Simulation summary

When diffusion of interstitial rhenium in TaC (space group Fm-3m) is calculated with DFT-r2SCAN (remark: not checked against measurements), the barrier to long-range 3D migration is 1.02 eV and the formation energy of the highest transition state for Re migration, referenced to bulk Re is 11.58 eV.
We ran r²SCAN molecular dynamics on the recoil ejection of SiI from the surface of Si(100)-(2×1), with one H on each dimer atom, then modified (H replaced by I: 5.1 per nm²) (kick along the outward normal to the group SiI as a whole, which has 3 Si-Si bonds to the surface and whose Si lies 2.35 Å below the highest atom, 1.18 nm² cell at 0 K, one trajectory after a recoil of 28.13 eV, the departing fragment being the kicked atoms with any ligands that hung on them, less any that have broken away) and found that its rise of the departing fragment at 66.31 fs is 3.54 Å, its rise of the departing fragment at 76.52 fs is 4.04 Å, its rise of the departing fragment at 127.59 fs is 4.52 Å and its rise of the departing fragment at 142.76 fs is 5.03 Å.
We ran rev-vdW-DF2 on Co(CH2CHCH2)(CO)2 adsorbed on Co/Si-terminated CoSi2(110) and found that its q_ads (Bader) is -0.93 e, its adsorption-induced work function shift Δφ for a surface area of 1.21 nm² per adsorbate is -0.12 eV and its largest harmonic frequency of the adsorbed species is 3116 cm⁻¹.
When Mn on Ga's site next to interstitial Be in wurtzite GaN (space group P63mc) (charge +2, spin 2, about Cs symmetry, nucleus: Ga with 4 N at 1.92 to 1.95 Å, 3.24 Å from the atom with the most spin, mean of 2 alike) is calculated with DFT-HSE06 (remark: the isotropic part lacks core polarization), the smallest-magnitude principal value of the ⁶⁹Ga hyperfine tensor is 14.0 MHz, the middle principal value of A(⁶⁹Ga) by magnitude is 14.8 MHz and the ⁶⁹Ga A-tensor eigenvalue of largest magnitude is 17.7 MHz.
We ran DFT-r2SCAN on an O atom (neighbours Ga at 1.82 Å (which has 4 O), Zn at 2.02 Å (3 O), In at 2.31 Å (6 O), In at 2.42 Å (6 O); 3.15 Å from the defect) at an O vacancy holding one H (charge +1; as H on metal; the missing O was bonded to 3 In and 1 Zn; nearest metals In at 1.8 Å, Zn at 2.0 Å, In at 2.2 Å, Ga at 3.5 Å and Zn at 3.7 Å) in amorphous 2:1:2 indium-gallium-zinc oxide (remark: such values missed their lab check; a learned potential made the glass; includes a lasting rearrangement of the glass) and found that its ¹⁷O quadrupolar coupling constant C_Q is -2.70 MHz and its quadrupolar asymmetry is 0.84.
When [Ti(C2H3O2)(H2O)5]²⁺(aq) (pentagonal bipyramidal, doublet, ligand bound by 2 carboxyl O; ligand, in any protonation state: acetate) is calculated with B3LYP-D4/C-PCM with no outer waters, the harmonic wavenumber of the highest-frequency mode is 3823 cm⁻¹.
When the reaction Si-Si + CH3OH → Si-OCH3 + H-Si of one molecule with one Si-Si bond in amorphous hydrogenated silicon with 10 at.% hydrogen content (simulated as H12Si108) (at one 2.29 Å bond picked as typical, with the attacked Si bonded to 2 H and 2 Si, and the leaving Si to 4 Si at angles of 101°, 103° and 132° to the bond, with the molecule beside it, before it reacts) is calculated with r²SCAN+rVV10 (remark: a learned potential made the glass), the partial charge of the attacked silicon from Bader analysis is 1.25 e, the QTAIM charge of the leaving Si atom is -0.06 e, the Bader charge of the oxygen from the molecule is -1.22 e and the net Bader charge on the transferring H is 0.61 e.
When the gas-phase proton-transfer reaction Ta(OH)2I3 + H2O → Ta(OH)3I2 + HI is calculated with PBE0-D3(BJ)//ωB97X-D3(BJ) (remark: the same calculation in ωB97M-V missed its lab check on transition metals' reaction enthalpies), the enthalpy change of the reaction at 298 K is -3.5 kJ/mol.
We ran PBEsol ΔSCF on r²SCAN+rVV10 geometries on a surface Mo atom (bonded to H and 10 Mo; level with the adsorbate-free surface's top heavy atom; one of 2 alike) beside reacted SiH3Cl (split into SiH2 (on Mo), H (on Mo) and Cl (on Mo)) on bare Mo(110) (coverage 0.89 per nm²) (remark: its lab check passed, but had no case like this; other products may be lower) and found that its EB(Mo 3d5/2) (EF = 0, calibrated to one experimental line) is 227.73 eV and its Mo 3d5/2 binding energy shift relative to the substrate peak is -0.17 eV.
When polar orthorhombic (Pca21) HfO2 with Sc on 6.25% of the cation sites and V on 6.25% of the cation sites (stress-free, one quasi-random Hf28Sc2V2O64 cell, uniform polarization reversal with the polar and spacer layers swapping roles) is calculated with r²SCAN+rVV10 (remark: this method missed its lab check; another path to the same state is lower; real films switch at far lower fields), the Ec,int from the path's maximum slope, forward direction is 11.6 MV/cm and the intrinsic coercive field from max. dE/dP along the path, backward switching is 11.4 MV/cm.
We ran r²SCAN on r²SCAN+rVV10 geometries on a C atom (in C12H10Co2O6; bonded to O, C and 2 Co) of reacted dicobalt hexacarbonyl tert-butylacetylene (rearranged) on clean m-HfO2(-111) (θ = 0.76 nm⁻²) (remark: other products may be lower) and found that its ground-state Bader charge of C is 0.65 e.
When vacancy-assisted zinc migration in NbN (space group P-6m2) (replacing nitrogen, with a nitrogen-site vacancy as its partner) is calculated with optB86b-vdW on r²SCAN geometries (remark: not checked against measurements; activation energies built on it missed their lab check), the barrier to migration parallel to the (001) plane is 2.82 eV, the upper bound on the 3D migration barrier is 5.23 eV and the energy of the highest solute–vacancy exchange transition state above the lowest-energy solute–vacancy pair is 0.93 eV.
When a free-standing 0.43 nm thick (10-11) film of NbSi2 (space group P6222) (11 atomic layers, both faces Si-terminated and cut 0.67 Å above the next Si layer) is calculated with DFT-r2SCAN (remark: this method missed its lab check on elements' work functions; the relaxation wasn't fully converged; magnetic here, unlike the bulk, perhaps spuriously), the electron work function is 4.88 eV.
We ran r²SCAN with HSE06 band edges on arsenic replacing gallium (AsGa) in ordered Ga0.25Al0.75P (space group P-43m) (ordered alloy) (remark: such peaks were too low in GaN) and found that its Eem (radiative h⁺ capture, initial charge 0) is 1.12 eV.
We ran HISS on interstitial O near the interface of amorphous HfO2 on amorphous InGaZn4O7 (0.3 Å into the amorphous HfO2 from interface 2, bonded to 1 O at charge +2, bonded to 1 Hf + 1 In + 1 Zn at charge -2) (remark: one site in one model; includes a wider rearrangement of the stack; the defect moves or rebonds away from this site; not converged with the cell's size; its depth differs with its charge; the same calculation in HSE06 missed its lab check) and found that its defect effective U parameter centered on charge state +1 is 1.03 eV and its defect effective U parameter centered on charge state 0 is 0.75 eV.
When diffusion of the pair of substitutional Nb and a vacancy on Al sites along the Σ5 (310)[001] symmetric tilt grain boundary in L12 Al3Sc is calculated with RPBE (remark: not checked against measurements), the Em along [001] is 1.85 eV, the Em along [1-30] is 3.47 eV, the lowest activation energy for migration along the boundary minus that in the bulk is 0.51 eV and the migration barrier in the easiest direction minus the bulk's, plus the segregation energy is -1.73 eV.
When a Zn atom (bonded to 4 O at 1.93 to 2.02 Å) in amorphous Ga-Zn oxide (Ga:Zn = 1:5) (defect-free, quenched sample 7) is calculated with DFT-r2SCAN (remark: such values missed their lab check; a learned potential made the glass; the sign means little, as η is near 1), the ⁶⁷Zn C_Q is -16.9 MHz and the quadrupolar asymmetry is 0.98.
When single Zr atom on freestanding 1H-WS2 monolayer with two adjacent S vacancies in the top S layer is calculated with r²SCAN+rVV10 (remark: this method missed its lab check), the E_sheet + E_free atom − E_sheet+atom at the most stable site is 6.44 eV, the transition-state energy relative to the isolated atom, for passage through the sheet is -1.52 eV, the relative energy of the deepest site (zero: Zr atom in its bulk) is -0.48 eV, the ΔETS for passing through the sheet (ref. bulk Zr) is 4.43 eV, the energy relative to an adatom on the pristine sheet at its deepest site is -4.22 eV and the energy relative to an adatom on the pristine sheet at the transition state for passing through is 0.70 eV.
We ran RPBE on rescaled r²SCAN geometries on a substrate-free layer, 1.17 nm thick, parallel to the (110) plane of Nb (space group Im-3m) (5 layers of atoms, upper face decorated with ordered oxygen adatoms at an areal density of 6.4 nm⁻²) (remark: this method missed its lab check on elements' work functions) and found that its (Φ_top + Φ_bottom)/2 is 4.48 eV.
When a 3-atom Nb cluster on bare α-Al2O3(0001) (lowest form found, unreacted with the surface) is calculated with DFT-PBEsol (remark: the same calculation in r2SCAN+rVV10 missed its lab check; a much lower form may have been missed; the heaped form may be barely stable, or a saddle), the island binding energy per atom with respect to well-separated adatoms (> 0 if bound) is 1.74 eV, the energy cost of splitting off one atom as an isolated adatom is 3.23 eV and the E/atom above the bulk metal is 2.47 eV.
When an O atom (bonded to 1 In and 3 Zn; 3.22 Å from the defect) at an O vacancy (charge 0; the missing O was bonded to 2 In and 2 Zn; nearest metals Zn at 1.7 Å, In at 1.8 Å, In at 2.1 Å, Zn at 2.3 Å and Zn at 3.0 Å) in a-In-Zn-O (cation ratio In:Zn = 1:1) is calculated with LAK on r²SCAN geometries (remark: such values missed their lab check; a learned potential made the glass), the ¹⁷O quadrupolar coupling constant C_Q is 2.39 MHz.
We ran r²SCAN+rVV10 on a C atom (bonded to H and 2 C; one of 6 alike) of intact adsorbed MgCp2 on pristine anatase TiO2(101) (θ = 0.86 nm⁻²) (remark: partly dissociated, with a bond stretched by over 18%) and found that its r(C-H) is 1.08 Å, its min. C-C bond distance is 1.38 Å, its largest bonded C–C distance is 1.43 Å and its height z (z = 0 at the top heavy atom of the adsorbate-free surface) is 3.1 Å.
When cubic SrTiO3 (Pm-3m) doped with La on 6.25% of the Sr sites (1.0×10²¹ cm⁻³) (periodic array of neutral dopants, at the undoped r2SCAN lattice, site symmetry m-3m) is calculated with DFT-r2SCAN (remark: not checked against measurements; forms that distort the whole host were lower), the average first-shell distance around lanthanum is 2.716 Å, the deviation of the lanthanum position from the ideal site is 0.00 Å and the mean undoped-host bond length at the substitution site is 2.762 Å.
We ran rev-vdW-DF2 on Ru(acac)2(CO)2 adsorbed on Ru(10-15) precovered with 10.6 B per nm² (1.69 nm² cell, acac: acetylacetonate) (remark: the surface itself rearranges; the search may have missed a lower arrangement of the layer) and found that its minimum adsorbate–surface C–Ru distance is 2.20 Å, its minimum adsorbate–surface O–Ru distance is 2.17 Å, its longest carbon-carbon bond length in the adsorbate is 1.51 Å, its r_max(Ru–O), adsorbate-internal bonds is 2.14 Å, its r_max(C–O), adsorbate-internal bonds is 1.39 Å and its r_max(Ru–C), adsorbate-internal bonds is 1.87 Å.
When AlH2(dmap) adsorbed on Al-terminated NiAl(100) (dmap: 1-dimethylamino-2-propoxide) is calculated with optB88-vdW//rev-vdW-DF2 (remark: the same calculation in rev-vdW-DF2 missed its lab check on binding energies), the harmonic free energy of adsorption at 10 Pa and 200 °C is -1.78 eV, the harmonic free energy of adsorption at 10 Pa and 300 °C is -1.48 eV and the harmonic free energy of adsorption at 10 Pa and 400 °C is -1.18 eV.
When aqueous-phase scission of the silicon–oxygen bond in Si(OH)3-OSiH3 (a molecular model for SiO2) by H3PO4 (4 extra explicit H2O, [etchant] = 1 M, associative pathway) is calculated with B3LYP-D4/C-PCM (remark: this method missed its lab check), the free energy difference at 25 °C between the two points that fix the ωB97M-V barrier (upper minus lower) is 64.2 kJ/mol.
We ran ωB97M-V/C-PCM//B3LYP-D4 with no outer waters on [La(C3H2O4)(H2O)8]⁺(aq) + C3H2O4²⁻(aq) ⇌ [La(C3H2O4)2(H2O)7]⁻(aq) + H2O (ligand, in any protonation state: malonate) (remark: the same calculation in ωB97M-V/SMD missed its lab check) and found that its log stability constant (log₁₀ K) at 25 °C is 16.7.
We ran r²SCAN on HSE06 geometries on La on Hf's site next to Ti on Hf's site in HfSiO4 (space group I41/amd) (charge +1, spin 1, about C1 symmetry, nucleus: Ti with 7 O at 1.91 to 2.10 Å, part of the defect, 3.03 Å from the atom with the most spin) (remark: not checked against measurements) and found that its nuclear quadrupole coupling constant CQ of ⁴⁷Ti is -15.0 MHz.
When the gas-phase dissociative ionization e⁻ + PtMe2(PMe3) → PtMe(PMe3) + CH3⁺ + 2 e⁻ is calculated with ωB97M-V//ωB97X-D3(BJ) (remark: not checked against measurements), the thermochemical threshold at 0 K is 12.05 eV.
We ran TASK on r²SCAN+rVV10 geometries on 2H-WSe2 (P63/mmc) with Mn on 4.17% of the W sites (6.7×10²⁰ cm⁻³) (bulk layered crystal, periodic array of neutral dopants, at the undoped r2SCAN+rVV10 lattice, site symmetry mm2, no spin-orbit coupling) (remark: not checked against measurements; another form is close in energy, and other methods may prefer it; the valence band edge is ill-defined) and found that its Mn d-band center (minority spin, in the conduction band) relative to the valence band maximum is 2.47 eV, its lower band edge of the minority-spin Mn d states inside the conduction band, above EV is 2.31 eV, its upper edge of the minority-spin Mn d resonance in the conduction band relative to the VBM is 2.65 eV, its occupation of the minority-spin Mn d state in the CB is 0.0 % and its Mn projection of the minority-spin Mn d-like band in the CB is 37 %.
We ran PBEsol (partly with r²SCAN force constants) + T-matrix and Boltzmann transport on manganese replacing zinc (MnZn) in ZnInGaO4 (space group R3m) (ordered configuration, +1 charge state, 4 unpaired spins, carrier scattering excluded, defect density 1e20 cm⁻³) (remark: the same calculation in r2SCAN missed its lab check on dopants that give free carriers; leaves out scattering by the defect's spin or reorientation; the real, disordered material conducts heat much less well) and found that its average phonon-defect scattering rate at 0.5 THz due to the mass difference only is 0.00015 ns⁻¹, its average phonon-defect scattering rate at 1 THz due to the mass difference only is 0.0026 ns⁻¹, its average phonon-defect scattering rate at 1.5 THz due to the mass difference only is 0.016 ns⁻¹, its average phonon-defect scattering rate at 2 THz due to the mass difference only is 0.066 ns⁻¹, its average phonon-defect scattering rate at 3 THz due to the mass difference only is 0.96 ns⁻¹ and its average phonon-defect scattering rate at 4 THz due to the mass difference only is 3.5 ns⁻¹.
When fluorine replacing arsenic (FAs) in zinc-blende GaAs (space group F-43m) (total spin moment of 1 μB in the +1 charge state and 0 μB in the 0 charge state) is calculated with r²SCAN + one-dimensional multiphonon theory with HSE06 coupling (remark: one charge is never the lowest (negative U); it has rearranged away from the named sites; one vibration describes it poorly; such values missed their lab check badly, and real capture can be far faster), the direct multiphonon hole capture cross-section at 300 K, charge state 0 is 9.1e-18 cm².